Q: What does r2SCAN give for rutile-type iridium oxide?
A: The density of states N(E) averaged over approximately EF ± 0.4 eV is 0.489 states/eV per atom.

Task: estimate the optB88-vdW result for a Cl_Se center (site 3 of 3) in a sheet of Ta₂PdSe₆ (5.56% Cl doping).
Answer: density of states N(E) averaged over approximately EF ± 0.4 eV 0.204 states/eV per atom

Task: estimate the optB88-vdW result for a neutral O interstitial in Zr2N (space group P42/mnm) (24-atom cell).
Answer: density of states N(E) averaged over approximately EF ± 0.4 eV 0.495 states/eV per atom

Task: estimate the PBEsol result for YRu₃B₂ (space group P6/mmm).
Answer: density of states N(E) averaged over approximately EF ± 0.4 eV 0.651 states/eV per atom

Q: What does PBE+D3(BJ) give for W₃MoS₄Te₄ (space group Pm) (remark: doubtful)?
A: The density of states N(E) averaged over approximately EF ± 0.4 eV is 0.290 states/eV per atom.

Task: estimate the PBE result for pyrite-type osmium diselenide (remark: doubtful).
Answer: density of states N(E) averaged over approximately EF ± 0.4 eV 0.098 states/eV per atom

Task: estimate the revPBE result for B substituting for N in δ′-Ti2N (space group I41/amd) (1 in 10).
Answer: density of states N(E) averaged over approximately EF ± 0.4 eV 0.508 states/eV per atom

Q: What does PBE give for a neutral Zr_Ti center in ordered Zr₀.₅Ti₀.₅C (space group P4/mmm) (32 atoms/cell)?
A: The density of states N(E) averaged over approximately EF ± 0.4 eV is 0.163 states/eV per atom.

Q: What does revPBE give for PdNiGeSi (space group Pmc2₁)?
A: The density of states N(E) averaged over approximately EF ± 0.4 eV is 0.285 states/eV per atom.

Task: estimate the PBE result for VNbC₂ (space group P6̄).
Answer: density of states N(E) averaged over approximately EF ± 0.4 eV 0.519 states/eV per atom

Task: estimate the PBE+D3(BJ) result for an In_Sn center (site 2 of 2) in TiSn₂NbS₈ (space group P3m1) (on 1 of 6 sublattice sites).
Answer: density of states N(E) averaged over approximately EF ± 0.4 eV 0.366 states/eV per atom

Task: estimate the PBE result for C substituting for N (next to 6 Hf) in HfZrN2 (space group P-6m2) (16.7% C).
Answer: density of states N(E) averaged over approximately EF ± 0.4 eV 0.263 states/eV per atom

Task: estimate the r2SCAN result for a neutral Oᵢ center in face-centered cubic lanthanum (36 atoms/cell).
Answer: density of states N(E) averaged over approximately EF ± 0.4 eV 1.519 states/eV per atom

Q: What does LDA give for a Sc_Hf center (site 2 of 3) in Hf₂VC₃ (space group P2/m) (25% Sc doping)?
A: The density of states N(E) averaged over approximately EF ± 0.4 eV is 0.300 states/eV per atom.

Q: What does LDA give for a neutral V_P center in Mg₄P₂Se (space group P4/mmm) (28 atoms/cell)?
A: The density of states N(E) averaged over approximately EF ± 0.4 eV is 0.245 states/eV per atom.

Task: estimate the PBE+D3(BJ) result for a neutral V_S center in iron(II) sulfide (FeS) (space group P4/nmm) (32 atoms/cell).
Answer: density of states N(E) averaged over approximately EF ± 0.4 eV 0.629 states/eV per atom, spin polarization around the Fermi energy -11.59 %, M_tot per cell 4.46 μB and maximum spin magnetic moment on a single atom 1.525 μB